Simulation summary

We ran r2SCAN meta-GGA on ZnPt2Hf (space group Pmmn) and found that its density is 16.49 g/cm³, its energy above competing phases is -44 meV/atom, its cohesive energy is 5.79 eV/atom and its states at Fermi level is 0.30 per eV per atom.